formula & space group & case & functional & remark & result \\
\hline
reaction HfH(cyclo[CCHCHCHCH])(NH)Cl* → HfH(cyclo[CCHCHCHCH])(NH)* + Cl* on Hf/N-terminated HfN(100) & - & - & rev-vdW-DF2 & this method missed its lab check & intrinsic activation energy of the surface step, from the adsorbed reactant 0.32 eV \\
N vacancy near the interface of Si3N4 on polar GaN surfaces & - & Si3N4/GaN interface #2 (N-polar, (000-1)), 2.2 Å on the amorphous Si3N4 side, bonded to 3 Si, EF at the valence-band top of GaN, N2 molecules as reference & HISS & one site in one model; a nearby site is lower; a lower state of another sort isn't counted; its rebonding leaves an atom further out short of a bond; not checked against measurements & formation energy of the defect with charge q = +3 -5.21 eV \\
H_i near the o-HfO2(100)/a-Al2O3 interface & - & host a-Al2O3, depth from interface 1: 3.5 Å, bonded neighbors: 1 O at q = +1, 2 Al at q = -1 & TASK & one site in one model; its depth differs with its charge; the same calculation in HSE06 missed its lab check & ε(+1/-1) above the valence band of orthorhombic-phase HfO2 3.50 eV \\
amorphous 2:1:1 indium-gallium-zinc oxide & - & In atom (bonded to 5 O; 3.51 Å from the defect) at an O vacancy holding one H (charge -1; as H on metal; the missing O was bonded to 1 In, 1 Ga and 1 Zn; nearest metals Ga at 1.5 Å, In at 1.8 Å, Zn at 2.1 Å, In at 3.6 Å and In at 3.6 Å) & r2SCAN & not checked against measurements; a learned potential made the glass; it may ionize in a larger cell; metals trap two of the electrons, and in HSE06 such forms are almost never as stable as charge +1; without the cell's charged background, about 0.2 eV higher per unit of positive charge; with the core hole its sign may differ & initial-state In 1s core-level binding energy shift relative to the In average in the defect-free film -0.12 eV; In 1s binding energy shift in the initial-state approximation, relative to the same atom without the defect 0.08 eV \\
OsSi & Pm-3m & free-standing 0.21 nm thick (110) film, 1 atomic layer & RPBE on rescaled r2SCAN geometries & - & density of states at the Fermi level 1.09 states/(eV atom) \\
a-SiO2 (4.1 OH/nm²) & - & surface O atom (bonded to H and Si, and to Zr of the adsorbate; 0.6 Å below the adsorbate-free surface's top heavy atom) beside the adsorbed product of the step O-H* + (O)2Zr(NMe2)2* → (O)3Zr(NMe2)* + HNMe2 (earlier: Zr(NMe2)4 binds at O-H and loses NMe2 as HNMe2, then the grafted group loses NMe2 as HNMe2 to another O-H), θ = 0.69 nm⁻² & HSE06 ΔSCF on r2SCAN+rVV10 geometries & its lab check passed, but had no case like this; one small patch, and a learned potential made the glass; the surface is metastable, as it has a lower form; the product may have lower forms & binding energy Eb of the oxygen 1s level with respect to the vacuum level of the surface without adsorbates (calibrated to one measured line) 539.23 eV; EB(O 1s) − EB(substrate O 1s) 1.06 eV \\
amorphous In-Ga-O with In:Ga = 1:2 & - & O atom (bonded to 1 In and 2 Ga; 3.02 Å from the defect) at an O vacancy (charge 0; the missing O was bonded to 1 In and 3 Ga; nearest metals Ga at 1.6 Å, Ga at 1.7 Å, Ga at 2.3 Å, In at 2.7 Å and Ga at 3.2 Å) & r2SCAN & not checked against measurements; a learned potential made the glass; with the core hole its sign may differ & initial-state O 1s core-level binding energy shift relative to the O average in the defect-free film -0.21 eV; O 1s binding energy shift in the initial-state approximation, relative to the same atom without the defect -0.27 eV \\
hexagonal wurtzite AlN(0001) slab between the Ti-terminated (111) surfaces of two TiN electrodes shorted together & - & 8 cation planes thick, rock-salt TiN strained to fit the film, abrupt single-domain model, with 1/3 N removed for each outermost cation at its top interface, at the bottom electrode & LDA on r2SCAN+rVV10 geometries & the same calculation in r2SCAN+rVV10 missed its lab check; sensitive to spin; includes any change in the interface's bonding & Φn(P away from electrode) − Φn(P toward electrode) -0.24 eV \\
amorphous In-Zn-O with In:Zn = 5:1 & - & Zn atom (neighbours O at 1.96, 2.03, 2.12 and 2.34 Å; H at 1.72 Å; nearest metal Zn at 2.85 Å; 1.72 Å from the defect) at an O vacancy holding two H (charge 0; as two H on metals; the missing O was bonded to 2 In and 1 Zn; nearest metals Zn at 1.9 Å, In at 2.2 Å, In at 2.4 Å, Zn at 3.2 Å and In at 3.4 Å) & HSE06 on r2SCAN geometries & such values missed their lab check; a learned potential made the glass; the structure isn't a minimum in HSE06 & QCC C_Q for Zn-67 -13.3 MHz; electric-field-gradient (EFG) asymmetry η 0.89 \\
gas-phase reaction Ti(N(CH3)2)4 + SiH3NHSiH3 → Ti(N(SiH3)2)(N(CH3)2)3 + HN(CH3)2 & - & second reactant: a molecular model of an imide bridge; surface modeled: silicon nitride & transition-state theory with Eckart tunneling on PW6B95-D3(BJ)//ωB97X-D3(BJ) & not checked against measurements; one step's saddle wasn't found in DFT & log10 of the high-pressure-limit rate constant (cm³ molecule⁻¹ s⁻¹) at 100 °C -21.3; log10 of the high-pressure-limit rate constant (cm³ molecule⁻¹ s⁻¹) at 200 °C -20.2; log10 of the high-pressure-limit rate constant (cm³ molecule⁻¹ s⁻¹) at 300 °C -19.4; log10 of the high-pressure-limit rate constant (cm³ molecule⁻¹ s⁻¹) at 400 °C -18.8 \\
bare Ti(0001) & - & Cl atom (in Cl4W; bonded to W, and to 2 Ti of the surface; one of 4 alike) of the adsorbed product of the step WCl5 → WCl4* + Cl*, coverage 0.84 per nm² & PBEsol ΔSCF on r2SCAN+rVV10 geometries & its lab check passed, but had no case like this; the product may have lower forms & binding energy of the Cl 2p3/2 photoemission line (zero at the Fermi level, calibrated using one measured line) 199.77 eV \\
ordered Hf0.5Zr0.5O2 & #7 & Pt_Hf defect, polar orthorhombic phase, Hf and Zr in alternate (001) planes, charge -3, spin 1/2, about C1 symmetry, nucleus: O with 1 Pt at 2.00 Å, 2 Zr at 2.04 to 2.44 Å and 1 Hf at 2.20 Å, 2.0 Å from the atom with the most spin, mean of 2 alike & DD-PBE0 on HSE06 geometries & this charge is never the stable one & isotropic ¹⁷O HFCC -5.58 MHz; A_dip(¹⁷O) (A∥ = A_iso + 2A_dip) -2.38 MHz; electric quadrupole interaction constant eQV_zz/h of O-17 -4.48 MHz; site spin magnetisation (Voronoi-cell integration) 0.016 electrons \\
amorphous Ga-Zn-O with Ga:Zn = 1:1 & - & O atom (of a hydroxyl; neighbours Zn at 2.05 Å (which has 4 O), Zn at 2.05 Å (4 O), Ga at 2.19 Å (5 O); H at 0.977 Å; 0.98 Å from the defect) at interstitial H (charge +1; as a hydroxyl; nearest metals Zn at 2.4 Å, Zn at 2.4 Å, Zn at 2.5 Å, Ga at 2.6 Å and Ga at 2.7 Å), 1 eV smearing, energy calibration from the experimental ZnO peak position & r2SCAN with half a core hole & such values missed their lab check; a learned potential made the glass; includes a lasting rearrangement of the glass & O K-edge XANES onset energy at σ = 0.25 Mb 534.10 eV; center of gravity of the O K-edge absorption from 528 to 548 eV 539.89 eV; X-ray energy at which the O K-edge absorption has its only peak 539.6 eV \\
the reaction Ru(CO)4* → Ru(CO)3* + CO* on Ru/Si-terminated CsCl-type RuSi(110) precovered with 16.5 Ru per nm² & - & 0.97 nm² cell & harmonic transition-state theory on r2SCAN+rVV10//rev-vdW-DF2 & the same calculation in rev-vdW-DF2 missed its lab check on clean surfaces' barriers; the program warned about an electronic state; an adsorbed state may be short-lived; it may split as it lands; may be too fast, as any rise to the separated fragments isn't counted & log₁₀ of the forward rate constant kf (s⁻¹) at 200 °C 12.6; log₁₀ of the forward rate constant kf (s⁻¹) at 300 °C 12.6; log₁₀ of the forward rate constant kf (s⁻¹) at 400 °C 12.6 \\
Te-substituted β-Ga2O3 (C2/m, Te on Ga sites, Te/(Te+Ga) = 4.17 at.%, 1.6×10²¹ cm⁻³) & - & periodic supercell, dopant charge state q = 0, site next to 6 O, undoped r2SCAN cell parameters, site point group m, SOC not included & TASK on r2SCAN geometries & not checked against measurements; another form is close in energy, and other methods may prefer it & CB group velocity divided by that of the pristine host, corrected for supercell folding and taken at the level one electron per impurity atom would reach 0.85; Bloch character of the unfolded conduction band at the filling level for one electron per dopant atom 80 %; relative Te weight in conduction-band states at the one-electron-per-dopant filling level 8.0 %; wavefunction weight of the undoped conduction band on the replaced atom, at the nominal Fermi level for one electron per impurity atom 2.1 % \\
a-Ga2O3 & - & hydroxyl's O at interstitial H (charge -1; with two electrons trapped on metals) & r2SCAN & such values missed their lab check; a learned potential made the glass; some sites may ionize in a larger cell; most sites include a lasting rearrangement of the glass & average absolute ¹⁷O quadrupole coupling constant C_Q for 34 sites 6.31 MHz; smallest magnitude of C_Q = e²qQ/h for ¹⁷O among 34 sites 3.79 MHz; upper end of the range of ¹⁷O C_Q magnitudes across 34 sites 8.02 MHz; ¹⁷O C_Q magnitude std. dev. (1σ, 34 sites) 1.13 MHz; average of abs(C_Q) for oxygen-17 over the 29 sites where it is bound to 2 Ga 6.42 MHz; average of abs(C_Q) for oxygen-17 over the 3 sites where it is bound to 3 Ga 4.90 MHz \\
oxygen vacancy near the interface of (0001)-oriented GaN with Al2SiO5 & - & 1.5 Å into the amorphous Al2SiO5 from interface 2, the N face, (000-1), of GaN against Al2SiO5, at a site bonded to 2 Al + 1 Si, Fermi level at the VBM of GaN, against O2 molecules & HSE06 & one site in one model; the defect moves or rebonds away from this site; its rebonding leaves an atom further out short of a bond; a lower structure may be missing; not checked against measurements & formation energy of the defect with charge q = +2 -0.86 eV \\
amorphous 1:4:1 indium-gallium-zinc oxide & - & O atom (bonded to 1 In, 1 Ga and 1 Zn; 3.03 Å from the defect) at an O vacancy (charge +2; the missing O was bonded to 3 Ga; nearest metals Ga at 1.7 Å, Ga at 2.3 Å, Ga at 2.3 Å, Ga at 3.4 Å and Ga at 3.6 Å) & r2SCAN & such values missed their lab check; a learned potential made the glass & ¹⁷O quadrupolar coupling constant C_Q 4.92 MHz; electric-field-gradient (EFG) asymmetry η 0.56 \\
silicon (100) surface (2×1) whose dimers each carry one hydrogen atom and one OH group, with all the groups on the same side of the row & - & surface Si atom (bonded to H and 2 Si, and to P of the adsorbate; 1.5 Å below the adsorbate-free surface's top heavy atom) beside reacted PCl3 (split into Cl2P (on Si) and Cl (on Si)), θ = 0.85 nm⁻² & r2SCAN ΔSCF on r2SCAN+rVV10 geometries & its lab check passed, but had no case like this; the surface is metastable, as it has a lower form; other products may be lower & binding energy Eb of the silicon 2p3/2 level with respect to the vacuum level of the surface without adsorbates (calibrated to one measured line) 104.06 eV; EB(Si 2p3/2) − EB(substrate Si 2p3/2) 0.49 eV; Si 2p3/2 core-level shift excluding final-state screening, relative to the same line of the substrate 0.24 eV; final-state contribution to the Si 2p3/2 core-level shift relative to the substrate peak 0.25 eV \\
NiSi2 & #225 & tungsten diffusing by the vacancy mechanism, Ni sublattice, paired with V_Ni, rich limits at the elemental references or the onset of spontaneous vacancy formation, other compounds not considered & r2SCAN & this method missed its lab check; diffusion in real samples may be far faster & Ea for diffusion, equilibrium cv, Ni-rich 5.30 eV; Ea for diffusion, equilibrium cv, Si-rich 4.96 eV \\
amorphous 1:3:6 indium-gallium-zinc oxide & - & Zn atom (bonded to 4 O at 1.89 to 2.06 Å), melt-quench model no. 5, without defects & r2SCAN & such values missed their lab check; a learned potential made the glass & QCC C_Q for Zn-67 24.9 MHz; electric-field-gradient (EFG) asymmetry η 0.52 \\
InGaZnO4 (R3m) with V on 11.1% of the Ga sites (1.4×10²¹ cm⁻³) & - & crystal with Ga and Zn in separate layers, periodic array of neutral dopants, at the undoped r2SCAN lattice, site symmetry m, no spin-orbit coupling & LAK on r2SCAN geometries & not checked against measurements; another form is close in energy, and other methods may prefer it & projection of the CBM state onto V 0.8 %; conduction band edge spin splitting (minority minus majority) 0.014 eV \\
TiSi2 & Fddd & V on Ti's site & r2SCAN & not checked against measurements & dissolution energy of V with elemental bulk V and Ti as reference states 0.29 eV \\
B-for-Si substitution near the Si4O5N2/Si(001) interface & - & 1.1 Å from interface 1 on the Si side & HSE06 & one site in one model; a metastable level; this method missed its lab check & ε(+1/0) − E_VBM, Si 0.79 eV; ε(0/-1) − E_VBM, Si 0.44 eV \\